First-principles data

With ωB97X-D3(BJ), we obtain for the reactant complex of the gas-phase ligand exchange Hf(N(CH3)2)3Cp + Al(CH3)3 → Hf(N(CH3)2)2(CH3)Cp + Al(N(CH3)2)(CH3)2 (spin multiplicity 1) an Al–N separation for the bond created by the reaction of 2.03 Å and a Mayer bond order of the Al–N bond formed in the reaction of 0.48.